| Crystal | Space group | System | Method | Remark | Result |
|---|---|---|---|---|---|
| B3 aluminum arsenide | - | Ni at an interstitial site, neutral | PBEsol (partly with r2SCAN force constants) + T-matrix and Boltzmann transport | the same calculation in r2SCAN missed its lab check; rough, as an atom is too loosely held to be harmonic | κL at room temperature with 1 × 10¹⁷ defects/cm³ 70.3 W/(m K); phononic thermal conductivity at room temperature with 1 × 10¹⁸ defects per cubic centimeter 67.9 W/(m K); κ_lat(300 K) at a defect concentration of 1×10¹⁹ cm⁻³ 55.4 W/(m K); phononic thermal conductivity at room temperature with 1 × 10²⁰ defects per cubic centimeter 28.7 W/(m K); κL at room temperature with 1 × 10²¹ defects/cm³ 11.2 W/(m K) |
| GaP | F-43m | interstitial Ni at the P core of the 30° Shockley partial, Burgers vector 1/6⟨112⟩, line along ⟨110⟩, glide plane (111), core structure: glide set, with its core atoms paired along the line, one defect per 15.4 Å of line | r²SCAN | not checked against measurements; includes the potential of a charged line, which depends on the cell | charge transition level ε(0/-1) at the dislocation core, relative to the bulk VBM 0.73 eV |
| overall ALD reaction TaF5(g) + 5 Al(CH3)3(g) → Ta(s) + 5 Al(CH3)2F(g) + 5 CH3(g) | - | - | r2SCAN+rVV10//rev-vdW-DF2 | this method missed its lab check, putting depositions too far uphill | reaction energy (electronic) 6.49 eV; Gibbs free energy change at 200 °C for gaseous reactants and products each at 1 bar 3.31 eV; Gibbs free energy change at 300 °C for gaseous reactants and products each at 1 bar 2.73 eV; Gibbs free energy change at 400 °C for gaseous reactants and products each at 1 bar 2.15 eV |
| CoF + Cl channel of gas-phase CoFCl dissociation | - | - | PBE0-D3(BJ)//ωB97X-D3(BJ) | not checked against measurements; a ground state's spin is unsure | dissociation energy at 0 K 4.37 eV |
| SiO2/4H-SiC (polar faces, model 4) | - | O atom (bonded to 1 H at 1.00 Å and 2 Si at 1.75 to 1.78 Å; bonded to the added H; 0.9 Å into the amorphous SiO2 from the interface at the Si face (0001) of 4H-SiC) at a regular C-C bond with added H (charge +1; 0.2 Å into the 4H-SiC from the interface at the Si face (0001) of 4H-SiC) in a stack | HSE06 ΔSCF | atoms' shifts narrowly missed their lab check; one small model of the interface; the passivant doesn't stay bonded at the defect | O 1s CLS vs. the same atom with the defect absent 3.19 eV |
| cobalt disilicide (CoSi2) | Fm-3m, no. 225 | freestanding 0.61 nm thick membrane with (111) surface orientation, made, 6 atomic layers, both faces Si-terminated and cut 0.77 Å above the next Co layer, with 8.2 O atoms/nm² adsorbed in an ordered layer on the top face | r²SCAN | not checked against measurements | oxygen adsorption energy ΔE_ads per adatom (referenced to ½ O2, negative if favorable, without zero-point correction) -2.48 eV |
| clean Si(001)-2×1, with its top layer of Ge | - | reaction Te (adatom) + Ge (top layer) → Te (top layer) + Ge (adatom) (an adatom's exchange into the top layer), 2.36 nm² cell | rev-vdW-DF2//r2SCAN+rVV10 | not checked against measurements; its electronic state is in doubt | Ea 0.74 eV; barrier for the reverse reaction 1.22 eV; maximum uphill energy along the reaction pathway, from any state to any later one 0.74 eV |
| clean W(100) | - | one impact of a neutral 15 eV He atom, incident along the normal, on a line that passes 0.70 Å from W at the top and 1.64 Å from W 1.5 Å below the top, slab at 0 K, depths below the host's highest atom, negative above it | r2SCAN molecular dynamics | one trajectory, not a mean | slab kinetic energy at 92.4 fs 0.24 eV |
| deposition of MoSi2(s) from MoF6(g) and 7/6 Si3H8(g), releasing 3/2 SiF4(g) and 14/3 H2(g) | - | - | rev-vdW-DF2 | this method missed its lab check, putting depositions too far uphill | reaction energy (electronic) -8.29 eV; Gibbs free energy change at 200 °C for gaseous reactants and products each at 1 bar -10.23 eV; Gibbs free energy change at 300 °C for gaseous reactants and products each at 1 bar -10.59 eV; Gibbs free energy change at 400 °C for gaseous reactants and products each at 1 bar -10.96 eV |
| the gas-phase dissociative electron attachment e⁻ + SeOCl2 → SeCl2 + O⁻ | - | - | CCSD(T)//ωB97X-D3(BJ) | not checked against measurements | Eth (thermochemical, 0 K) 2.29 eV |
| Cl atom adsorbed on bare TaC(100) | - | coverage 0.78 per nm² | rev-vdW-DF2 | - | min. d(Cl–Ta), adsorbate Cl to surface Ta 2.41 Å |
| polar orthorhombic (Pca21) ZrO2 with Sc on 6.25% of the cation sites and compensating vacancies on 1.56% of the O sites | - | (001) film at -1% biaxial strain, one quasi-random Zr30Sc2O63 cell | r2SCAN+rVV10 | - | cell volume normalized per cation site 33.44 Å³; average polar anion displacement relative to the fluorite structure 0.279 Å; (σxx + σyy)/2 with z along the plane normal, tensile positive -4.6 GPa |